First-principles data

underdense amorphous InGaZnO4 of density 5.24 g/cm³, Zn atom (bonded to 4 O; 3.59 Å from the defect) at an O vacancy holding one H (charge +1; as H on metal; the missing O was bonded to 2 Ga and 1 Zn; nearest metals Ga at 1.8 Å, Zn at 2.0 Å, Ga at 2.7 Å, Zn at 3.1 Å and Zn at 3.6 Å) by HSE06 on r²SCAN geometries (remark: such values missed their lab check; a learned potential made the glass) => quadrupole coupling C_Q of ⁶⁷Zn -17.0 MHz
a-In–Ga–Zn–O with cation ratio In:Ga:Zn = 1:3:6, Zn atom (bonded to 4 O at 1.90 to 2.10 Å), undefected host, quenched structure no. 2 by r²SCAN with semicore states (remark: such values missed their lab check; a learned potential made the glass) => quadrupole coupling C_Q of ⁶⁷Zn 26.3 MHz